Simulation summary

compound & case & method & remark & result \\
\hline
elementary step SiF3I* + * → SiF2I* + F* on Mo3Si(110) with Si termination & - & harmonic transition-state theory on rev-vdW-DF2 & this method missed its lab check on barriers; DFT didn't follow the whole path & log10 of the forward rate coefficient in s⁻¹ at 200 °C 3.2; log10 of the forward rate coefficient in s⁻¹ at 300 °C 4.7; log10 of the forward rate coefficient in s⁻¹ at 400 °C 5.8; log₁₀(k_−1/s⁻¹), reverse step, per site with θ = 1 for each reacting adsorbate, T = 300 °C -3.7; base-10 logarithm of the reactive sticking coefficient at 300 °C -7.5 \\
SiH2N(CH3)2(ads) → N(CH3)2(ads) + SiH2(ads) on Mo(321) & - & harmonic transition-state theory on r2SCAN+rVV10//rev-vdW-DF2 & the same calculation in rev-vdW-DF2 missed its lab check on barriers & log10 of the forward rate coefficient in s⁻¹ at 200 °C 9.5; log10 of the forward rate coefficient in s⁻¹ at 300 °C 10.3; log10 of the forward rate coefficient in s⁻¹ at 400 °C 10.8; log₁₀(k_−1/s⁻¹), reverse step, per site with θ = 1 for each reacting adsorbate, T = 300 °C 1.9 \\
CH3OH(ads) → CH2OH(ads) + H(ads) on Ru(10-15) at a PhEt precoverage of 1.8 nm⁻² & 1.69 nm² cell, PhEt: ethylbenzene & harmonic transition-state theory on rev-vdW-DF2 & this method missed its lab check on clean surfaces' barriers & log10 of the forward rate coefficient in s⁻¹ at 200 °C 8.3; log10 of the forward rate coefficient in s⁻¹ at 300 °C 9.0; log10 of the forward rate coefficient in s⁻¹ at 400 °C 9.4; log₁₀(k_−1/s⁻¹), reverse step, per site with θ = 1 for each reacting adsorbate, T = 300 °C 5.1 \\
bond scission of adsorbed CH2CHCHC that gives CHCHCHC* and H* on rhodium (211) & - & harmonic transition-state theory on optB88-vdW//rev-vdW-DF2 & the same calculation in rev-vdW-DF2 missed its lab check on barriers & log10 of the forward rate coefficient in s⁻¹ at 200 °C 6.7; log10 of the forward rate coefficient in s⁻¹ at 300 °C 7.8; log10 of the forward rate coefficient in s⁻¹ at 400 °C 8.6; log₁₀(k_−1/s⁻¹), reverse step, per site with θ = 1 for each reacting adsorbate, T = 300 °C 7.2 \\
the reaction SiCl2OC(CH3)(CHC(CH3)(O))* → acac* + SiCl2* on Si-terminated IrSi(011) (axes b < a < c) & acac: acetylacetonate & harmonic transition-state theory on r2SCAN+rVV10//rev-vdW-DF2 & the same calculation in rev-vdW-DF2 missed its lab check on barriers & log10 of the forward rate coefficient in s⁻¹ at 200 °C 4.6; log10 of the forward rate coefficient in s⁻¹ at 300 °C 6.1; log10 of the forward rate coefficient in s⁻¹ at 400 °C 7.1; log₁₀(k_−1/s⁻¹), reverse step, per site with θ = 1 for each reacting adsorbate, T = 300 °C 3.4 \\
(C2H5)C5H5(a) → (C2H5)C5H4(a) + H(a) on iridium (111) & EtCpH: 1-ethylcyclopentadiene & harmonic transition-state theory on RPBE//rev-vdW-DF2 & - & log10 of the forward rate coefficient in s⁻¹ at 200 °C 6.8; log10 of the forward rate coefficient in s⁻¹ at 300 °C 8.0; log10 of the forward rate coefficient in s⁻¹ at 400 °C 8.8; log₁₀(k_−1/s⁻¹), reverse step, per site with θ = 1 for each reacting adsorbate, T = 300 °C 3.9; base-10 logarithm of the reactive sticking coefficient at 300 °C -6.0 \\
the reaction star-C4* → CCC* + C* on Si-terminated PtSi(011) (axes b < a < c) & star-C4: three bare carbon atoms around a fourth & harmonic transition-state theory on optB88-vdW//rev-vdW-DF2 & the same calculation in rev-vdW-DF2 missed its lab check on barriers; the surface itself rearranges & log10 of the forward rate coefficient in s⁻¹ at 200 °C 7.1; log10 of the forward rate coefficient in s⁻¹ at 300 °C 8.3; log10 of the forward rate coefficient in s⁻¹ at 400 °C 9.0; log₁₀(k_−1/s⁻¹), reverse step, per site with θ = 1 for each reacting adsorbate, T = 300 °C 1.8 \\
reaction CN* → C* + N* on Al-terminated θ-CuAl2(001) & - & harmonic transition-state theory on optB88-vdW//rev-vdW-DF2 & the same calculation in rev-vdW-DF2 missed its lab check on barriers; the surface itself rearranges & log10 of the forward rate coefficient in s⁻¹ at 200 °C -2.0; log10 of the forward rate coefficient in s⁻¹ at 300 °C 0.5; log10 of the forward rate coefficient in s⁻¹ at 400 °C 2.2; log₁₀(k_−1/s⁻¹), reverse step, per site with θ = 1 for each reacting adsorbate, T = 300 °C -7.1 \\
surface reaction SiCl2F2* → SiClF2* + Cl* on the Si-terminated MnP-type RhSi(011) surface (axes b < a < c) & - & harmonic transition-state theory on r2SCAN+rVV10//rev-vdW-DF2 & the same calculation in rev-vdW-DF2 missed its lab check on barriers & log10 of the forward rate coefficient in s⁻¹ at 200 °C 3.9; log10 of the forward rate coefficient in s⁻¹ at 300 °C 5.4; log10 of the forward rate coefficient in s⁻¹ at 400 °C 6.4; log₁₀(k_−1/s⁻¹), reverse step, per site with θ = 1 for each reacting adsorbate, T = 300 °C -6.7; base-10 logarithm of the reactive sticking coefficient at 300 °C -7.1 \\
SiCH3* → CH3* + Si* on the (111) face of CoSi2 terminated by Si & - & harmonic transition-state theory on optB88-vdW//rev-vdW-DF2 & the same calculation in rev-vdW-DF2 missed its lab check on barriers & log10 of the forward rate coefficient in s⁻¹ at 200 °C -2.4; log10 of the forward rate coefficient in s⁻¹ at 300 °C 0.2; log10 of the forward rate coefficient in s⁻¹ at 400 °C 2.1; log₁₀(k_−1/s⁻¹), reverse step, per site with θ = 1 for each reacting adsorbate, T = 300 °C 3.1 \\
decomposition of adsorbed Ni(CH3N(CH2)CH2CH2N(CH3)CH3)Cl2 to adsorbed NiCl2 and CH3N(CH2)CH2CH2N(CH3)CH3 species on the Al/Ni-terminated (110) surface of NiAl & - & harmonic transition-state theory on r2SCAN+rVV10//rev-vdW-DF2 & the same calculation in rev-vdW-DF2 missed its lab check on barriers; the barrier may be far too high, as the path may not begin at the reactant's lowest pose & log10 of the forward rate coefficient in s⁻¹ at 200 °C 5.0; log10 of the forward rate coefficient in s⁻¹ at 300 °C 6.2; log10 of the forward rate coefficient in s⁻¹ at 400 °C 7.1; log₁₀(k_−1/s⁻¹), reverse step, per site with θ = 1 for each reacting adsorbate, T = 300 °C 5.7 \\
reaction TiCpCl3* → TiCpCl2* + Cl* on Si-terminated C54-TiSi2(111) & - & harmonic transition-state theory on optB88-vdW//rev-vdW-DF2 & the same calculation in rev-vdW-DF2 missed its lab check on barriers & log10 of the forward rate coefficient in s⁻¹ at 200 °C 6.3; log10 of the forward rate coefficient in s⁻¹ at 300 °C 7.3; log10 of the forward rate coefficient in s⁻¹ at 400 °C 7.9; log₁₀(k_−1/s⁻¹), reverse step, per site with θ = 1 for each reacting adsorbate, T = 300 °C 5.9; base-10 logarithm of the reactive sticking coefficient at 300 °C -3.9 \\